DFT results

full matrix elements in PBEsol, on HSE06's bands predicts that 2H-molybdenum disulfide has a μ_e from full e–ph matrix elements of 200 cm²/(V s) and a mobility of holes computed using the full matrix elements of 300 cm²/(V s). full matrix elements in PBEsol, on HSE06's bands gives ordered Mg₀.₅Cd₀.₂₅Zn₀.₂₅S (I-42m) a μ_e from full e–ph matrix elements of 270 cm²/(V s). full matrix elements in PBEsol, on HSE06's bands gives Al₅As₃Se₃ (Pmm2) a μ_e from full e–ph matrix elements of 190 cm²/(V s) and a mobility of holes computed using the full matrix elements of 8 cm²/(V s). full matrix elements in PBEsol, on HSE06's bands gives BaO₃ (Aea2) a μ_e from full e–ph matrix elements of 7 cm²/(V s). full matrix elements in PBEsol, on HSE06's bands predicts that Sr₂BeO₃ (Cmce) has a μ_e from full e–ph matrix elements of 28 cm²/(V s). full matrix elements in PBEsol, on HSE06's bands predicts that 2H-silver aluminate has a μ_e from full e–ph matrix elements of 120 cm²/(V s). full matrix elements in PBEsol, on HSE06's bands predicts that zinc-blende magnesium selenide (F-43m) has a μ_e from full e–ph matrix elements of 320 cm²/(V s) and a mobility of holes computed using the full matrix elements of 17 cm²/(V s). full matrix elements in PBEsol, on HSE06's bands gives RbNa₂NbO₄ (I-42m) a μ_e from full e–ph matrix elements of 21 cm²/(V s). full matrix elements in PBEsol, on HSE06's bands gives ordered BeTe₀.₅S₀.₅ (I-42d) a μ_e from full e–ph matrix elements of 540 cm²/(V s) and a mobility of holes computed using the full matrix elements of 220 cm²/(V s). full matrix elements in PBEsol, on HSE06's bands gives LiBaP (P6₃/mmc) a μ_e from full e–ph matrix elements of 52 cm²/(V s). full matrix elements in PBEsol, on HSE06's bands gives GaGeO₃ (P-31m) a μ_e from full e–ph matrix elements of 240 cm²/(V s). full matrix elements in PBEsol, on HSE06's bands predicts that InAlO₃ (P6₃/mmc) has a μ_e from full e–ph matrix elements of 310 cm²/(V s) and a mobility of holes computed using the full matrix elements of 10 cm²/(V s).